Simulation summary

Compound, Symmetry, Case, Functional, Remark, Result
ordered In0.5Ga0.5Te, R3m, -, r2SCAN+rVV10, without LO-TO splitting, highest Γ-point phonon frequency 249 cm^-1
B2NAs, P3m1, -, LAK, -, density of states within about 0.2 eV of the Fermi energy 0.012 states/eV per atom
BiS, Fm-3m, -, LDA, -, density of states within about 0.2 eV of the Fermi energy 0.709 states/eV per atom; mean Fermi speed 8.900 10⁵ m/s
W3MoS8, Imm2, -2% biaxial strain in the (010) plane, GFN1-xTB (tight binding), doubtful, harmonic mean of the directional hole effective masses 0.821 m0
Mo3Nb, P-1, -, PBEsol, -, density of states within about 0.4 eV of the Fermi energy 0.526 states/eV per atom; energy per atom referenced to the P2/m atomic arrangement -6.678 meV/atom
BaCCo2N, Fmmm, +3% biaxial strain parallel to (001), PBEsol, -, lattice parameter a 8.800 Å; lattice parameter b 8.852 Å; c-axis length 8.837 Å; density 5.426 g/cm^3; mean nearest-neighbour distance 2.101 Å; min. Ba–1NN distance 3.212 Å
Co3Ni2Pd3, Pmm2, -, PBEsol, -, magnetic moment 1.0 μ_B/atom
ordered In0.5Al0.5P0.75Sb0.25, Pm, -, MACE-MPA-0 (machine-learned potential), -, elastic Debye temperature θD 296.3 K